First-principles data

Formula & Space group & Method & Remark & Energy of mixing from CaNi2Ga2 and CaNi2Al2 in the I4/mmm structure [meV/atom] \\
\hline
Ca$_{2}$Ni$_{4}$AlGa$_{3}$ & C222 & r2SCAN-L & doubtful: it includes the strain energy of another functional's geometry & 1.523 \\